Calculated properties

Calculations on Mo(EtCp)2 adsorbed on Mo(110) with rev-vdW-DF2 yield a shortest molybdenum-molybdenum bond from adsorbate to surface of 2.58 Å, a shortest adsorbate-to-substrate C–Mo bond distance of 2.18 Å, a shortest adsorbate-to-substrate H–Mo bond distance of 2.06 Å, a max. C-C bond length (adsorbate) of 1.53 Å, a largest Mo-C bond length inside the adsorbate of 2.43 Å and a d(C–H) in the adsorbate of 1.15 Å.